Computed values

## amorphous SiO2 with 4.1 OH per nm², loss peak (mostly the antisymmetric C-H stretch of CH3 bonded to Si) in the infrared difference spectrum (after less before, reacting groups only, field normal to the surface, 20 cm-1 line width) of the step O-H* + O-SiMe2(NMe2)* → (O)2SiMe2* + HNMe2 (earlier: SiMe2(NMe2)2 binds at O-H and loses NMe2 as HNMe2), 1.5 nm² cell
r2SCAN+rVV10 results
remark: not checked against measurements; one small patch, and a learned potential made the glass; the product may have lower forms
IR intensity loss per cell (equivalent single line of the same peak height): 11 km/mol

## Ge(100)-(2×1) surface made up of H–Ge–Ge–OH dimers with all OH groups on one side of the row, loss peak (mostly the Ge-H stretch of GeH bonded to three Ge) in the infrared difference spectrum (after less before, reacting groups only, field normal to the surface, 20 cm-1 line width) of the step O-H* + HfCl4 → O-HfCl3* + HCl, supercell cross-section 1.3 nm²
r2SCAN+rVV10 results
remark: not checked against measurements; this method's intensities are noisy on Si and Ge, and weak ones by twofold or more; the product may have lower forms
IR intensity loss per cell (equivalent single line of the same peak height): 68 km/mol

## β-Si3N4(0001) with NH2 and NH coverages of 6.0 and 6.0 nm⁻², loss peak (mostly the N-H stretch of weakly hydrogen-bonded NH bonded to two Si) in the infrared difference spectrum (after less before, reacting groups only, field normal to the surface, 20 cm-1 line width) of the step N-H* + Si(nPr)Cl3 → N-Si(nPr)Cl2* + HCl, supercell cross-section 1.5 nm²
r2SCAN+rVV10 results
remark: not checked against measurements; the product may have lower forms
IR intensity loss per cell (equivalent single line of the same peak height): 22 km/mol

## Si(001)-(2×1) surface covered with adsorbed hydrogen, loss peak (mostly the Si-H stretch of SiH2 bonded to two Si; the lower in wavenumber of 2 such) in the infrared difference spectrum (after less before, reacting groups only, field normal to the surface, 20 cm-1 line width) of the step H* + H* → H2(g) (with both atoms from the first of two neighbouring top atoms that aren't dimerised (SiH-H and SiH-H); each site atom also has an outer H), supercell cross-section 2.4 nm²
r2SCAN+rVV10 results
remark: not checked against measurements; this method's intensities are noisy on Si and Ge, and weak ones by twofold or more; the product may have lower forms
IR intensity loss per cell (equivalent single line of the same peak height): 3.3 km/mol

## hydroxylated alpha-Al2O3 (0001) carrying 15.3 × 10¹⁴ bridging OH/cm², loss peak (mostly the O-H stretch of weakly hydrogen-bonded OH bonded to two Al) in the infrared difference spectrum (after less before, reacting groups only, field normal to the surface, 20 cm-1 line width) of the step O-H* + O-HfCl3* → (O)2HfCl2* + HCl (earlier: HfCl4 binds at O-H and loses Cl as HCl), supercell cross-section 1.4 nm²
r2SCAN+rVV10 results
remark: not checked against measurements; the product may have lower forms
IR intensity loss per cell (equivalent single line of the same peak height): 140 km/mol

## hydroxylated monoclinic HfO2(001) (bridging OH density 7.6 nm⁻²), loss peak (mostly the O-H stretch of OH bonded to two Hf) in the infrared difference spectrum (after less before, reacting groups only, field normal to the surface, 20 cm-1 line width) of the step O-H* + HfCl4 → O-HfCl3* + HCl, supercell cross-section 1.1 nm²
r2SCAN+rVV10 results
remark: not checked against measurements; the product may have lower forms
IR intensity loss per cell (equivalent single line of the same peak height): 16 km/mol